Calculations on Ni_La in hexagonal lanthana (charge -2, spin 1/2, about C1 symmetry, nucleus: La with 7 O at 2.37 to 2.75 Å, 4.63 Å from the atom with the most spin) with PBEsol on HSE06 geometries (remark: hardly checked against measurements for such a metal; the isotropic part lacks core polarization) yield an isotropic ¹³⁹La hyperfine coupling a of 20.9 MHz and an axial ¹³⁹La hyperfine coupling b (A∥ = a + 2b) of 4.20 MHz.